Simulation summary

Q: What does r2SCAN+rVV10 shifted to the HSE06 gap give for RbTlSe3 (space group Cmc2_1, No. 36)?
A: The static index of refraction (electronic only) is 2.76, the optical permittivity ε_opt is 7.61, the index of refraction at 589 nm is 3.14, the zero-frequency electronic birefringence Δn(0) is 0.644, the optical anisotropy Δn (589 nm) is 0.808 and the lowest photon energy with direct absorption coefficient α_dir ≥ 1 μm⁻¹ is 1.38 eV.

Task: estimate the DFT (r2SCAN) result for NaEuCr2O8 (space group I-4).
Answer: spontaneous magnetization 0.47 T

Q: What does r2SCAN+rVV10 give for Cs4NpCl7 (space group C2/m, No. 12)?
A: The magnetic moment per atom is 0.00 Bohr magnetons per atom.

Q: What does DFT (r2SCAN) give for La2Ta2O5Se2 (space group I4/mmm, No. 139)?
A: The modulus of the tantalum nuclear quadrupole coupling e²Qq/h is 722 MHz, the highest-frequency Ta NQR line is 155 MHz, the electric field gradient Vzz at Se is 6.43 ×10²¹ V/m² and the ηQ(Se) is 0.00.

Task: estimate the DFT (r2SCAN) result for FePt4 (space group I4/m, No. 87).
Answer: magnetic moment per atom 0.96 Bohr magnetons per atom

Task: estimate the r2SCAN+rVV10 result for La3SbN (space group Cmmm, No. 65).
Answer: magnetic moment per atom 0.00 Bohr magnetons per atom

Q: What does DFT (r2SCAN) give for Ca2As3 (space group P2/c)?
A: The dE_g/dP is -34.4 meV/GPa, the calculated band-gap deformation potential dE_g/d ln V is 1.57 eV, the calculated volume deformation potential of the minimum direct band gap is 0.88 eV and the inverse volume compressibility is 45.7 GPa.

Q: What does DFT (r2SCAN) give for Ca3Ag2In (space group Cmmm, No. 65)?
A: The real relative permittivity (n² − k²) at 633 nm is -7.5 and the ε2 at 633 nm is 6.5.